DFT results

Within PW91, a sheet of MnFeTe2 (+2% uniaxial strain in its plane, at right angles to a shortest lattice vector) is found to have a DOS within ~0.2 eV of EF of 0.598 states/eV per atom, a degree of spin polarisation around EF of 52.37 % and a largest atomic spin magnetic moment of 2.082 Bohr magnetons.
Al2NAs (R3m) was studied in DFT (PBE), where its DOS within ~0.2 eV of EF equals 0.163 states/eV per atom and its mean Fermi velocity ⟨vF⟩ equals 4.499 10⁵ m/s.
Within DFT (PBE), Ga3Al (P-6m2) (remark: doubtful) is found to have a DOS within ~0.2 eV of EF of 0.415 states/eV per atom and a mean Fermi velocity ⟨vF⟩ of 12.85 10⁵ m/s.
ScNiZn2 (No. 225) (in the unit cell of TiNiZn2) was studied in DFT (PBEsol), where its DOS within ~0.2 eV of EF equals 0.419 states/eV per atom, its mean Fermi velocity ⟨vF⟩ equals 5.331 10⁵ m/s and its largest atomic spin magnetic moment equals 0.000 Bohr magnetons.